Calculated properties

Q: What does PBEsol+DMFT give for TiVN2 in R-3m (ε_biax = -0.75% in the (0001) plane)?
A: The theoretical Eg is 0.00 eV.

Task: estimate the HSE06 hybrid DFT result for Si5GeSn4 in R3m (+1% biaxial strain in the (10-10) plane) (remark: doubtful).
Answer: theoretical Eg 0.22 eV

Task: estimate the DFT (PBEsol) result for Sr2MgTe3 in P-3m1 (ordered, space group P-3m1, 17% unlike pairs).
Answer: theoretical Eg 1.20 eV

Q: What does HSE06 hybrid DFT give for C6H14N8NiO2 in P2_1/c (pressurized to 2 GPa)?
A: The theoretical Eg is 2.87 eV.

Q: What does DFT-LDA give for WTiIr2O8 in Cmm2 (ε_biax = +1% in the (100) plane)?
A: The theoretical Eg is 0.41 eV.

Q: What does PBEsol0 give for Cs4MgCdGe2 in C2/m?
A: The theoretical Eg is 1.24 eV.

Task: estimate the DFT-LDA result for Cu2Cr3TaS8 in R-3m (↑↑↓).
Answer: theoretical Eg 0.00 eV

Task: estimate the HSE12s result for ZnHg2SSe2 in P3m1 (pressurized to 1.5 GPa).
Answer: theoretical Eg 0.00 eV

Q: What does HSE06+D3(BJ) give for C2N4O4Se3 in C2/c?
A: The theoretical Eg is 1.84 eV.

Q: What does HSE06 hybrid DFT give for Ti3TaSe8 in P-3m1?
A: The theoretical Eg is 0.00 eV.

Q: What does r2SCAN+rVV10 give for C4H11NO2Te in Pmn2_1?
A: The theoretical Eg is 3.36 eV.

Task: estimate the HSE12s result for Ba3P2O8 in R-3m.
Answer: theoretical Eg 7.34 eV

Task: estimate the r2SCAN meta-GGA result for NbW3Se7Te in P3m1 ([1-100] axis strained by +3%, remaining dimensions unchanged).
Answer: theoretical Eg 0.00 eV

Task: estimate the BEEF-vdW result for InGeTe2 in R-3m.
Answer: theoretical Eg 0.00 eV

Task: estimate the r2SCAN meta-GGA result for Cs2InBiI6 in R3 (in the Rb2InBiI6 lattice).
Answer: theoretical Eg 0.69 eV

Task: estimate the r2SCAN meta-GGA result for Sn3SSeTe in Cm.
Answer: theoretical Eg 0.18 eV

Q: What does rev-vdW-DF2 give for strontium scandate in C2/m?
A: The theoretical Eg is 3.17 eV.

Q: What does DFT (PBEsol) give for Li7Nb12O24 in P-1?
A: The theoretical Eg is 0.00 eV.

Task: estimate the BLYP result for Sr2Pt2SiGe5 in Amm2.
Answer: theoretical Eg 0.00 eV

Q: What does SOGGA11-X give for MgBeSnPbAs4 in C2?
A: The theoretical Eg is 2.25 eV.

Task: estimate the DFT (PBEsol) result for Cd2Hg2S3Se in Pm (ε_biax = -1.5% in the (010) plane) (remark: doubtful: the gap is so narrow that the bands may be crossed or inverted).
Answer: theoretical Eg 0.08 eV

Q: What does HSE06 hybrid DFT give for indium(III) oxide in Pnma?
A: The theoretical Eg is 1.68 eV.
As measured, In2O3 (Ia-3) has a band gap of 2.6 eV (298 K, indirect).

Q: What does DFT-LDA give for Sn2Pb2SSe3 in P3m1 (at 1.5 GPa)?
A: The theoretical Eg is 0.64 eV.

Q: What does DFT (PBEsol) give for bilayer strontium ruthenate in I4/mmm (applied [110]–[001] shear of +1.8%)?
A: The theoretical Eg is 0.00 eV.

Q: What does PBEsol0 give for Mg4La4N4SO3 in Cm?
A: The theoretical Eg is 2.51 eV.

Q: What does HSE06+D3(BJ) give for CdI2-type hafnium ditelluride ([11-20] axis strained by +1.6%, remaining dimensions unchanged)?
A: The theoretical Eg is 0.00 eV.

Task: estimate the DFT (PBEsol) result for ZnCrO2 in Cmmm (remark: doubtful: the gap is so narrow that the bands may be crossed or inverted).
Answer: theoretical Eg 0.07 eV

Task: estimate the LAK result for Mg2Sc2Co in I4/mmm (remark: doubtful: it relaxed to a cell whose proportions differ from the given one's by over 8%).
Answer: theoretical Eg 0.00 eV

Q: What does rVV10 give for C12H12N2Se2 in P-1?
A: The theoretical Eg is 1.64 eV.

Task: estimate the HSE06 hybrid DFT result for ZnAlPSe in R3m.
Answer: theoretical Eg 2.95 eV

Task: estimate the HSEsol result for Ru4PtNi in Pm.
Answer: theoretical Eg 0.00 eV

Task: estimate the r2SCAN+D3(BJ) result for AlGaS2 in Cm.
Answer: theoretical Eg 1.84 eV